Simulation summary

HSE06 gives a $\mathrm{Gd_{Mo}}$ center in MoP [P3m1] (1/18 substitution) a density of electronic states g(E) within roughly 0.4 eV on either side of the Fermi level of 0.323 states/eV per atom, a spin polarization near the Fermi level of 1.18 %, a total magnetic moment per cell of 6.969 μB and a maximum spin magnetic moment on a single atom of 7.030 μB.

r2SCAN predicts that Cu$_2$MoPt$_9$ [P4/mmm] has a density of electronic states g(E) within roughly 0.4 eV on either side of the Fermi level of 0.922 states/eV per atom.

PBEsol gives LaPdRuSi$_2$ [I$\bar{4}$m2] a density of electronic states g(E) within roughly 0.4 eV on either side of the Fermi level of 0.549 states/eV per atom.

r2SCAN+rVV10 gives a $\mathrm{Cu_{Ni}}$ center (3-fold site) in Ge$_4$NbNi$_3$Ti$_4$ [Pm] (1/6 substitution) a density of electronic states g(E) within roughly 0.4 eV on either side of the Fermi level of 0.635 states/eV per atom.

AM05 gives Co$_2$CrZn$_2$ [I4/mmm] a density of electronic states g(E) within roughly 0.4 eV on either side of the Fermi level of 0.749 states/eV per atom.

LDA gives a neutral H interstitial in ZrSb [Cmcm] (36-atom cell) a density of electronic states g(E) within roughly 0.4 eV on either side of the Fermi level of 0.589 states/eV per atom.

rev-vdW-DF2 gives a neutral Rh-on-Mg antisite in MgTiRh4Zn2 [P4/mmm] (32-atom cell) a density of electronic states g(E) within roughly 0.4 eV on either side of the Fermi level of 0.538 states/eV per atom.

HSE06 predicts that a $\mathrm{Pb_{Ti}}$ center in AsNTi$_2$ [P6$_3$/mmc] (1/16 substitution) has a density of electronic states g(E) within roughly 0.4 eV on either side of the Fermi level of 0.319 states/eV per atom.